TiO₂:Al,F (rutile, 1 Al_Ti + 1 F_O in 8 f.u.), lowest-energy configuration sampled, (110) thin film at +2% biaxial epitaxial strain, space group P1, axes referred to ideal rutile with a ≤ b, monodomain at 0 K and constant strain | r2SCAN+rVV10 with PBEsol's Born charges and ε∞ (remark: this method missed its lab check; the cell is polar, so this may be a frozen ferroelectric's response; r2SCAN+rVV10 missed a lab check of how strain shifts anatase's soft mode; undoped rutile TiO2 comes out much too soft) | induced OOP polarization at 1 MV/cm (dielectrically softer sense) 7.76 μC/cm² | stored energy density U (E = 1 MV/cm, out of plane, softer polarity) 4.07 J/cm³
SrRh₆As₄ (P-6m2), relaxed using the r2SCAN functional | r2SCAN+SOC | ballistic conductance per unit area across the (0001) plane 0.387 ×10¹⁵ S/m² | ballistic conductance per unit area across the (10-10) plane 0.380 ×10¹⁵ S/m² | ballistic conductance per unit area across the (11-20) plane 0.388 ×10¹⁵ S/m² | ballistic conductance per unit area across the (10-11) plane 0.383 ×10¹⁵ S/m²
W (Im-3m), jump of one solute Ag atom into a neighboring W vacancy, 2.74 Å jump with fractional vector 0.5, 0.5, 0.5 | RPBE (remark: not checked against measurements) | forward hop barrier 0.58 eV
wurtzite AlN (P63mc), O on N's site next to a vacancy of Al, charge -1, spin 1/2, about C1 symmetry, nucleus: Al with 4 N at 1.87 to 1.89 Å, 1.88 Å from the atom with the most spin | DD-PBE0 on HSE06 geometries | spin density integrated over the atom's Voronoi cell 0.003 electrons
amorphous Si₂N₂O (1.7 NH₂/nm², 3.4 OH/nm², 3.4 NH/nm²), reaction N-H* + PH2(tBu) → N-PH2* + isobutane (PH2(tBu) = (tert-butyl)phosphine), surface cell area 1.18 nm² | ωB97M-V//r2SCAN+rVV10 (remark: r2SCAN+rVV10 missed its lab check on barriers; its edge-sharing tetrahedra may be unusually reactive; one patch of a glass that a learned potential made; the slab has a lower form) | E_a from the adsorbed state 3.34 eV | apparent activation energy relative to the separated reactants 2.77 eV
one Ti atom on free-standing monolayer 1T-PtS2 with two S vacancies, one in each face and as close as they can be | RPBE on r2SCAN+rVV10 geometries (remark: the same calculation in r2SCAN+rVV10 missed its lab check; the empty opening is metastable; a lower state that displaces an atom of the sheet isn't counted) | binding energy at the most stable site, relative to the free atom (positive = bound) 5.42 eV
gaseous GaBr3 in the saturated vapor over solid Ga2Br6, molecular solid, P21/c, 2 f.u. per primitive cell | PBE0-D4//rev-vdW-DF2 (remark: the same calculation in rev-vdW-DF2 missed its lab check on differences between like compounds; melting and decomposition are ignored; a very soft mode may overstate the entropy and pressure) | mole fraction at T(P_vap = 1 Torr) 0.49
bilayer of WSSe (Se-W-S from the bottom) on MoSSe (Se-Mo-S from the bottom) midway between AbA BcB and AbA CaC stacking, bottom-up stacking notation, uppercase anions, strained into a commensurate 1×1 cell | rev-vdW-DF2 (remark: not checked against measurements) | potential step (top vacuum minus bottom vacuum) -1341.2 mV
formation of Al(C₂H₄)(C₂H₅)₂ and H₂O from Al(C₂H₅)₃ and OH via gas-phase abstraction | PW6B95-D3(BJ)//ωB97X-D3(BJ) | ΔH of reaction at 298 K -138.3 kJ mol⁻¹
InGaZnO₄ in a low-density amorphous state at 5.53 g/cm³, Zn atom (bonded to 5 O; 3.88 Å from the defect) at an O vacancy (charge +2; the missing O was bonded to 2 In, 1 Ga and 1 Zn; nearest metals Ga at 2.2 Å, In at 2.3 Å, In at 2.6 Å, Zn at 3.7 Å and Zn at 3.7 Å) | r²SCAN (remark: such values missed their lab check; a learned potential made the glass; includes a lasting rearrangement of the glass) | C_Q (e²qQ/h) of ⁶⁷Zn -21.1 MHz | quadrupole asymmetry parameter η 0.64
HMe-amd adsorbed on Si-terminated MnP-type RhSi(011) (axes b < a < c), HMe-amd: N,N'-dimethylacetamidine | optB88-vdW//rev-vdW-DF2 (remark: the same calculation in rev-vdW-DF2 missed its lab check on binding energies) | Gibbs free energy change on adsorption (harmonic) at 200 °C and 10 Pa -0.75 eV | Gibbs free energy change on adsorption (harmonic) at 300 °C and 10 Pa -0.48 eV | Gibbs free energy change on adsorption (harmonic) at 400 °C and 10 Pa -0.21 eV
elemental rhodium (Fm-3m), He interstitial migration, path: the lowest for long-range travel | GGA-PBEsol (remark: this method missed its lab check) | lowest eigenvalue of the saddle-point elastic dipole tensor relative to the orientation-averaged ground state (positive for lattice expansion) -2.8 eV | intermediate principal value of the saddle-point elastic dipole tensor relative to the orientation-averaged ground state (positive = expansive) 1.0 eV | largest eigenvalue of ΔP_ij = P_ij(saddle) − ⟨P_ij(ground state)⟩ averaged over orientations (positive for lattice expansion) 6.8 eV
bare Ru(0001), (cyclopentadienyl)tris(dimethylamido)hafnium adsorbed on a full inhibitor layer of trimethylamine (bound by NMe3 → C3H8N* + ½ H2; 3.2 per nm²), less one molecule per cell,, 1.57 nm² cell, gas at 10 Pa | transition-state theory on optB88-vdW//r2SCAN+rVV10 (remark: not checked against measurements; with estimated vibrations) | log10 of the equilibrium fractional coverage by the intact molecule at 250 °C, ignoring reactions -4.7
single Cu adatom on bare hexagonal La2O3(0001), not reacted with the substrate | r2SCAN+rVV10 (remark: this method missed its lab check) | E_bind vs. free atom (> 0 if bound) 1.40 eV
pseudomorphic Si₀.₇₅Ge₀.₂₅(001)-2×1 on the Si lattice (−1.0% strain), with co-adsorbed H on sites surrounding the reaction site, reaction Ge2H6(g) → GeH3* + GeH3* (dissociative adsorption; GeH3 goes to the Ge atom and GeH3 to the Si atom) at the two atoms of one dimer (bare Si and bare Ge), 2.36 nm² supercell | transition-state theory on rev-vdW-DF2//r2SCAN+rVV10 (remark: r2SCAN+rVV10 missed its lab check on barriers; one random arrangement of the alloy) | log10 of the rate constant in s⁻¹ from the adsorbed state at 800 °C 9.2 | log10 of the rate constant in s⁻¹ from the adsorbed state at 1000 °C 9.7
Pca2_1 Hf₀.₅Zr₀.₅O₂:(Al,Ga) with 3.12% Al and 3.12% Ga on the cation sublattice and 1.56% charge-compensating V_O on the O sublattice, stress-free, one Hf₁₅Zr₁₅AlGaO₆₃ SQS, monodomain, 1 = long axis, 3 = polarization direction with fluorite as the nonpolar reference | r²SCAN (remark: not checked against measurements) | elastic tensor component C44 70 GPa | elastic tensor component C55 60 GPa | elastic tensor component C66 96 GPa